Within DFT (r2SCAN), the (100) surface of BaPd2SnSb (P4/nmm) (9.3 Å film) is found to have an electronic DOS in a window of about ±0.2 eV centered on the Fermi energy of 0.639 states/eV per atom.

a ZrMnGe(010) slab (Pnma, #62) (3.7 Å thick film) was studied in vdW-DF-C09, where its electronic DOS in a window of about ±0.2 eV centered on the Fermi energy equals 0.971 states/eV per atom, its spin polarisation near the Fermi level equals -39.20 % and its maximum local spin moment equals 3.308 μB.

A (001) slab of Ti₄CSb₂ (thickness t ≈ 14 Å (ordered-cell indices), Sc substitution at the outermost Ti sites) was studied in hybrid DFT (HSE06), where its electronic DOS in a window of about ±0.2 eV centered on the Fermi energy equals 0.488 states/eV per atom.

a PtAu₄Ag₄(110) slab (I4/mmm, #139) (12.1 Å thick film) was studied in DFT (PBEsol), where its electronic DOS in a window of about ±0.2 eV centered on the Fermi energy equals 0.244 states/eV per atom.

Within DFT (r2SCAN), Sc2GeSe (R-3m) is found to have an electronic DOS in a window of about ±0.2 eV centered on the Fermi energy of 0.159 states/eV per atom and a mean Fermi speed of 5.575 10⁵ m/s.

MgV2Rh3 (P4/mmm) was studied in HSE12, where its electronic DOS in a window of about ±0.2 eV centered on the Fermi energy equals 0.571 states/eV per atom.

CaCo₂SiP (I4mm, #107) was studied in DFT (PBEsol), where its electronic DOS in a window of about ±0.2 eV centered on the Fermi energy equals 0.618 states/eV per atom, its G_Hill equals 91.50 GPa, its aggregate Young's modulus Y (VRH) equals 222.6 GPa, its c11 equals 249.5 GPa, its c12 equals 74.32 GPa and its c13 equals 85.61 GPa.

Within DFT (PBEsol), Ba₃Sr₂Pt (Immm, #71) is found to have an electronic DOS in a window of about ±0.2 eV centered on the Fermi energy of 0.971 states/eV per atom, a G_Hill of 8.17 GPa, an aggregate Young's modulus Y (VRH) of 20.47 GPa, a Poisson's ratio from the Hill-averaged bulk and shear moduli of 0.252, a polycrystalline longitudinal elastic wave velocity v_l of 2.370 km/s and a S-wave velocity of the polycrystalline material of 1.364 km/s.

A (010) slab of Ru₂CuAl₃ (approximately 12 Å thick, {110} in cubic notation) was studied in DFT (LDA), where its electronic DOS in a window of about ±0.2 eV centered on the Fermi energy equals 0.356 states/eV per atom.

an YSc₂Cu(110) slab (Cmcm, #63) (8.5 Å thick film) was studied in DFT (r2SCAN), where its electronic DOS in a window of about ±0.2 eV centered on the Fermi energy equals 1.277 states/eV per atom.

Within DFT (r2SCAN), a SrAg₂Al₂(110) slab (P4/nmm, #129) (6.6 Å thick film) (remark: doubtful) is found to have an electronic DOS in a window of about ±0.2 eV centered on the Fermi energy of 0.476 states/eV per atom.

a Pd₅Ag₃(110) slab (Fmmm, #69) (11.4 Å thick film) was studied in optB88-vdW, where its electronic DOS in a window of about ±0.2 eV centered on the Fermi energy equals 0.835 states/eV per atom.